Task: estimate the DD-PBE0 on HSE06 geometries result for the Au interstitial (Au<sub>i</sub>) in 4H-carborundum (4H polytype, charge +2, spin 1/2, about Cs symmetry, nucleus: Au with 4 C at 2.04 to 2.38 Å and 1 Si at 2.31 Å, part of the defect, 2.1 Å from the atom with the most spin) (remark: transition-metal guests' couplings missed their lab check; rough, as it's sensitive to the k-mesh; the orbital term is left out, and may be large).
Answer: ¹⁹⁷Au isotropic hyperfine coupling constant -18.6 MHz and axial hyperfine constant b of the ¹⁹⁷Au nucleus (where A∥ = a + 2b) 21.4 MHz

Q: What does PBEsol on HSE06 geometries give for an Au atom occupying a Ga lattice site (Au<sub>Ga</sub>) in zinc-blende gallium monophosphide (charge +1, spin 3/2, about Td symmetry, nucleus: Au with 4 P at 2.42 Å, part of the defect and with the most spin) (remark: transition-metal guests' couplings missed their lab check; the ground state is unsure; a mean over unlike nuclei or directions; not a gapped ground state in this method; the orbital term is left out, and may be large)?
A: The ¹⁹⁷Au isotropic hyperfine coupling constant is -22.3 MHz and the axial hyperfine constant b of the ¹⁹⁷Au nucleus (where A∥ = a + 2b) is 0.00 MHz.

Q: What does DD-PBE0 on HSE06 geometries give for an Au atom occupying an Al lattice site (Au<sub>Al</sub>) in wurtzite aluminium nitride (space group P6<sub>3</sub>mc, hexagonal) (charge +2, spin 1, about C3v symmetry, nucleus: Au with 4 N at 2.07 to 2.10 Å, part of the defect, 2.09 Å from the atom with the most spin) (remark: transition-metal guests' couplings missed their lab check; the orbital term is left out, and may be large)?
A: The ¹⁹⁷Au isotropic hyperfine coupling constant is -98.6 MHz and the axial hyperfine constant b of the ¹⁹⁷Au nucleus (where A∥ = a + 2b) is -14.5 MHz.

Q: What does DD-PBE0 on HSE06 geometries give for Au on Mg's site in MgO (space group Fm-3m) (charge 0, spin 1/2, about D4h symmetry, nucleus: Au with 6 O at 2.19 to 2.37 Å, part of the defect and with the most spin) (remark: transition-metal guests' couplings missed their lab check; the orbital term is left out, and may be large)?
A: The ¹⁹⁷Au isotropic hyperfine coupling constant is -211 MHz and the axial hyperfine constant b of the ¹⁹⁷Au nucleus (where A∥ = a + 2b) is -25.6 MHz.